First-principles data

crystal	method	R(P-C_LG) in the reactant, LG = leaving group [Å]	total Wiberg-Mayer bond index to the leaving ligand	relaxed bond stiffness (inverse compliance) of the bond being cleaved [N/m]	net charge on the dissociating ligand in the undissociated reactant from Bader analysis [e]	vertical electronic dissociation energy (unrelaxed fragments) [kJ mol⁻¹]
gas-phase reaction P(iBu)Cl2 → PCl2 + iBu	PBE0-D3(BJ)	1.837	0.96	270	-0.40	323